Simulation summary

When the (11-20) surface of ScMoO2 (R-3m) (9.1 Å film) is calculated with DFT-HSE06 (remark: doubtful: a missing or small moment may come from starting with too little spin, or none), the mean density of states in a window of roughly ±0.2 eV centred on E_F is 0.313 states/eV per atom. When Ag₂CaLi₂P₂ (No. 166) is calculated with DFT-PBEsol, the mean density of states in a window of roughly ±0.2 eV centred on E_F is 0.130 states/eV per atom.